Simulation summary

Calculations on a free pair of neutral boron and silicon atoms (for the lowest state found, signed by the polarity of the silicon end) with scalar-relativistic r²SCAN yield a μ at 1.3 Å separation of 0.26 D, a μ at 1.4 Å separation of 0.29 D, a μ at 1.5 Å separation of 0.01 D and a μ at 1.6 Å separation of 0.10 D. With harmonic transition-state theory on rev-vdW-DF2, we obtain for Si₃H₈* → SiH₃SiH₂* + SiH₃* on the Si-terminated (10-11) surface of hexagonal MoSi₂ (remark: this method missed its lab check on barriers; a lower path, on which other bonds change too, may exist; further bonds break past the saddle) a 200 °C forward rate constant, log10(k/s⁻¹) of 0.5, a 300 °C forward rate constant, log10(k/s⁻¹) of 2.4, a 400 °C forward rate constant, log10(k/s⁻¹) of 3.8 and a reactive sticking coefficient at 300 °C (log10) of -9.6. Calculations on a free-standing (0001) slab, 2.99 nm thick, of Ru in P6₃/mmc, #194 (14-atomic-layer slab, ordered O adsorption on the top side at a coverage of 7.9 × 10¹⁴ atoms/cm²) with PBEsol on rescaled r²SCAN geometries (remark: not checked against measurements) yield an energy of adsorption per oxygen atom from 1/2 O₂, negative when bound, neglecting zero-point vibrations of -2.91 eV. With r²SCAN+rVV10, we obtain for the band of the N-H stretch of weakly hydrogen-bonded NH bonded to two Si (one mode per cell) at the reacting site before the step N-H* + Hf(NEtMe)4 → N-Hf(NEtMe)3* + HNEtMe on NH₂/NH-terminated β-Si₃N₄(0001) (6.0 NH₂ nm⁻², 6.0 NH nm⁻²) (slab model with a cell area of 1.5 nm²) a mean length of the bonds involved in the stretch of 1.021 angstrom, a bond-projected interatomic force constant in Cartesian coordinates of 38.2 eV/Å² and a hydrogen-bonding distance r(H···N) of 2.24 angstrom. Calculations on a Zn atom (bonded to 4 O; 3.62 Å from the defect) at an O vacancy holding one H (charge +1; as H on metal; the missing O was bonded to 2 In and 1 Zn; nearest metals In at 2.0 Å, In at 2.1 Å, Zn at 2.2 Å, Zn at 3.1 Å and Ga at 3.2 Å) in underdense amorphous InGaZnO₄ of density 5.24 g/cm³ with r2SCAN (remark: not checked against measurements; a learned potential made the glass; without the cell's charged background, about 0.2 eV higher per unit of positive charge; with the core hole its sign may differ) yield an initial-state contribution to the Zn 1s binding energy shift from the average over Zn atoms in the defect-free film of -0.24 eV and a change in the atom's initial-state Zn 1s binding energy on introducing the defect of 0.15 eV. Calculations on the gas-phase ion-pair process e⁻ + Fe(OH)₂ → Fe(OH)⁺ + OH⁻ + e⁻ with CCSD(T)//ωB97X-D3(BJ) (remark: not checked against measurements) yield a thermochemical threshold at 0 K of 10.51 eV. Calculations on an inhibitor layer of trichloro(propyl)silane (bound by Si(nPr)Cl3 + H* → SiC3H7Cl2* + HCl) on amorphous SiO2 with 4.1 OH per nm² (1.45 nm² cell) with HSE06-D3(BJ)//r²SCAN+rVV10 (remark: r2SCAN+rVV10 missed its lab check on layers' densities and losses; one patch of a glass that a learned potential made; the slab has a lower form; this layer may not form) yield a reaction energy per molecule for raising the grafting density from 0 to 0.7 nm⁻² of -0.81 eV, a reaction energy per molecule for raising the grafting density from 0.7 to 1.4 nm⁻² of -0.61 eV, a reaction energy per molecule for raising the grafting density from 1.4 to 2.1 nm⁻² of -0.59 eV, a reaction energy per molecule for raising the grafting density from 2.1 to 2.8 nm⁻² of -0.25 eV and a reaction energy per molecule for raising the grafting density from 2.8 to 3.4 nm⁻² of 0.06 eV. Calculations on gaseous Sc(NCO)3⁻ (doublet, anion of: tris(isocyanato)scandium) with ωB97X-D3(BJ) yield a zero-point vibrational energy of 1.044 eV.